| Formula | System | Method | Remark | MTCS at 100 eV [Å²] | MTCS at 300 eV [Å²] | MTCS at 1000 eV [Å²] | MTCS at 3000 eV [Å²] |
|---|---|---|---|---|---|---|---|
| pair of neutral N and Pd atoms in vacuum | energy: CM frame, scattering: classical, potential: repulsive part, state: lowest found | scalar-relativistic r2SCAN | not checked against measurements | 2.46 | 1.51 | 0.771 | 0.345 |
| pair of neutral Mo and Os atoms in vacuum | energy: CM frame, scattering: classical, potential: repulsive part, state: lowest found | scalar-relativistic MP2 | not checked against measurements; less sure, as one determinant describes the pair poorly; far from CCSD(T), as second order isn't enough | 4.69 | 3.24 | 1.95 | 1.09 |
| an isolated pair of neutral C and Zr atoms | lowest electronic state found, classical scattering by the repulsive part of the potential, by centre-of-mass energy | scalar-relativistic LDA | not checked against measurements | 2.42 | 1.44 | 0.665 | 0.289 |
| pair of neutral I and Re atoms in vacuum | energy: CM frame, scattering: classical, potential: repulsive part, state: lowest found | scalar-relativistic Hartree-Fock | not checked against measurements | 6.03 | 3.85 | 2.18 | 1.22 |